Calculated properties

an AsCuHfSi(103) slab (space group P4/nmm) was studied in r2SCAN+rVV10, where its work function φ equals 4.39 eV.
Within r2SCAN, a LaO2Y(02-21) slab (space group R-3m) is found to have a work function φ of 2.50 eV.